Computed values

Q: What does PBEsol give for Be [P6<sub>3</sub>/mmc, #194]?
A: The c-axis electron-phonon resistivity at room temperature is 4.270 micro-ohm cm and the total EPC strength λ is 0.164.
In experiments on it, the resistivity is 3.57 μΩ cm (along c, 298 K) and the electron–phonon coupling constant is 0.24 (empirical value).